We ran r2SCAN on the Mg_{Si}–Cᵢ complex in 4H-SiC (Si_k site, net magnetic moment 0 μB when the charge is 0 and 1 μB when it is -1) and found that its ΔQ (0/-1) is 2.47 amu^½ Å and its maximum ionic displacement between the 0 and -1 charge states is 0.52 angstrom.